Simulation summary

* beta-RbSmMo₂O₈, Mo(Sm) defect: r²SCAN with HSE06 band edges number of unpaired electrons outside 4f shells in charge state +3 0.00, number of unpaired electrons outside 4f shells in charge state +2 1, number of unpaired electrons outside 4f shells in charge state +1 2, number of unpaired electrons outside 4f shells in charge state 0 3, number of unpaired electrons outside 4f shells in charge state -1 2
* KBOF2 in P21/c, Pr on K's site, site 4e at 0.35 0.72 0.85: r²SCAN with HSE06 band edges (remark: further charges may be stable) number of unpaired electrons outside 4f shells in charge state +2 0.00, number of unpaired electrons outside 4f shells in charge state +1 1, number of unpaired electrons outside 4f shells in charge state 0 2
* MgBe₂Te₃ in Cc, no. 9, Pr(Mg) defect: r²SCAN+rVV10 with HSE06 band edges (remark: further charges may be stable) number of unpaired electrons outside 4f shells in charge state +1 0.00, number of unpaired electrons outside 4f shells in charge state 0 1
* NaDySe₂ in R3̄m, no. 166, Na(Dy) defect: r²SCAN+rVV10 with HSE06 band edges (remark: further charges may be stable) number of unpaired electrons outside 4f shells in charge state -1 1, number of unpaired electrons outside 4f shells in charge state -2 0.00
* NdCuS2 in P21/c, Cu on Nd's site: r²SCAN with HSE06 band edges (remark: further charges may be stable) number of unpaired electrons outside 4f shells in charge state 0 0.00, number of unpaired electrons outside 4f shells in charge state -1 1, number of unpaired electrons outside 4f shells in charge state -2 0.00
* CaF2 in Pnma, Gd on Ca's site: r²SCAN with HSE06 band edges number of unpaired electrons outside 4f shells in charge state +1 0.00, number of unpaired electrons outside 4f shells in charge state 0 1, number of unpaired electrons outside 4f shells in charge state -1 0.00, number of unpaired electrons outside 4f shells in charge state -2 1
* Rb₃Pr₃P₄S₁₆ in P1̄, no. 2, Rb(Pr) defect, 2i site at (0.26, 0.72, 0.26): r²SCAN+rVV10 with HSE06 band edges number of unpaired electrons outside 4f shells in charge state 0 0.00, number of unpaired electrons outside 4f shells in charge state -1 1, number of unpaired electrons outside 4f shells in charge state -2 0.00
* CsHoCdTe₃ in Cmcm, no. 63, Pr(Cd) defect: r²SCAN+rVV10 with HSE06 band edges number of unpaired electrons outside 4f shells in charge state +1 0.00, number of unpaired electrons outside 4f shells in charge state 0 1, number of unpaired electrons outside 4f shells in charge state -1 0.00
* ZnRhF₅ in C2/c, no. 15, Dy(Zn) defect: r²SCAN with HSE06 band edges (remark: further charges may be stable) number of unpaired electrons outside 4f shells in charge state +1 0.00, number of unpaired electrons outside 4f shells in charge state 0 1
* thulium titanate (Tm₂Ti₂O₇) in Fd3̄m, no. 227, Ti(Tm) defect: r²SCAN with HSE06 band edges (remark: further charges may be stable) number of unpaired electrons outside 4f shells in charge state +1 0.00, number of unpaired electrons outside 4f shells in charge state 0 1, number of unpaired electrons outside 4f shells in charge state -3 0.00
* Sr7Zr(BO3)6 in R-3, Dy on Sr's site, site 3a at 0 0 0: r²SCAN with HSE06 band edges (remark: further charges may be stable) number of unpaired electrons outside 4f shells in charge state +1 0.00, number of unpaired electrons outside 4f shells in charge state 0 1
* praseodymium oxytelluride (Pr₂O₂Te) in I4/mmm, no. 139, Sm(Pr) defect: r²SCAN with HSE06 band edges number of unpaired electrons outside 4f shells in charge state +1 1, number of unpaired electrons outside 4f shells in charge state 0 0.00
* Ba2InO3F in P4/nmm, samarium-on-indium substitution: r²SCAN with HSE06 band edges number of unpaired electrons outside 4f shells in charge state +1 1, number of unpaired electrons outside 4f shells in charge state 0 0.00
* ZnPdF6 in R-3, Tb on Pd's site: r²SCAN with HSE06 band edges (remark: further charges may be stable) number of unpaired electrons outside 4f shells in charge state 0 1, number of unpaired electrons outside 4f shells in charge state -1 0.00
* HfZrO4 in P-1, Gd on Zr's site: r²SCAN with HSE06 band edges number of unpaired electrons outside 4f shells in charge state +1 0.00, number of unpaired electrons outside 4f shells in charge state 0 1, number of unpaired electrons outside 4f shells in charge state -1 0.00
* Ca3Cu2Zn2As4 in P-3m1, Dy on Ca's site, site 1a at 0 0 0: r²SCAN with HSE06 band edges number of unpaired electrons outside 4f shells in charge state +1 0.00, number of unpaired electrons outside 4f shells in charge state 0 1
* KSrCoH₆ in F4̄3m, no. 216, Ho(Sr) defect: r²SCAN with HSE06 band edges (remark: further charges may be stable) number of unpaired electrons outside 4f shells in charge state +1 0.00, number of unpaired electrons outside 4f shells in charge state 0 1
* CsTbZnSe₃ in Cmcm, no. 63, Tb(Zn) defect: r²SCAN+rVV10 with HSE06 band edges (remark: further charges may be stable) number of unpaired electrons outside 4f shells in charge state +1 0.00, number of unpaired electrons outside 4f shells in charge state 0 1
* Cu2Al2SeS3 in C2, Nd on Cu's site: r²SCAN with HSE06 band edges number of unpaired electrons outside 4f shells in charge state +2 0.00, number of unpaired electrons outside 4f shells in charge state +1 1, number of unpaired electrons outside 4f shells in charge state 0 0.00, number of unpaired electrons outside 4f shells in charge state -1 1
* TiGeO₄ in P2₁/c, no. 14, Pm(Ti) defect: r²SCAN with HSE06 band edges (remark: further charges may be stable) number of unpaired electrons outside 4f shells in charge state 0 1, number of unpaired electrons outside 4f shells in charge state -1 0.00
* NaPrO₂ in I4₁/amd, no. 141, Zr(Pr) defect: r²SCAN with HSE06 band edges (remark: further charges may be stable) number of unpaired electrons outside 4f shells in charge state +1 0.00, number of unpaired electrons outside 4f shells in charge state 0 1
* Dy₂ZnS₄ in Pnma, no. 62, Mg(Dy) defect, at (0, 0, 0), Wyckoff 4a: r²SCAN with HSE06 band edges number of unpaired electrons outside 4f shells in charge state +3 0.00, number of unpaired electrons outside 4f shells in charge state 0 1, number of unpaired electrons outside 4f shells in charge state -1 0.00
* AgZnVO4 in I-4, neodymium-on-silver substitution: r²SCAN with HSE06 band edges (remark: further charges may be stable) number of unpaired electrons outside 4f shells in charge state +2 0.00, number of unpaired electrons outside 4f shells in charge state +1 1, number of unpaired electrons outside 4f shells in charge state 0 2
* Cu2BeSiTe4 in I-42m, samarium-on-copper substitution: r²SCAN+rVV10 with HSE06 band edges (remark: further charges may be stable) number of unpaired electrons outside 4f shells in charge state +2 0.00, number of unpaired electrons outside 4f shells in charge state +1 1, number of unpaired electrons outside 4f shells in charge state 0 0.00